First-principles data

Compound & Symmetry & Functional & Remark & Excess enthalpy over a mechanical mixture of R3m SnSi3 and R3m SnGe3 [meV atom⁻¹] \\
\hline
SnSi2Ge & Cm & r²SCAN & doubtful: it includes the strain energy of another functional's geometry & 12.31 \\